First-principles data

r²SCAN+rVV10 gives the antipolar Pbca phase of HfO2 with Ag substituted on 6.25% of the cation sites and 4.69% of the O sites vacant for charge compensation (0 GPa, Hf30Ag2O61 quasirandom supercell, single configuration) a CN_eff(Ag) of 5.2, an average bond length of Ag of 2.426 angstrom, a CN_eff(Hf) of 6.5, an average bond length of Hf of 2.120 angstrom, a CN_eff(O) of 3.3 and an average bond length of O of 2.122 angstrom.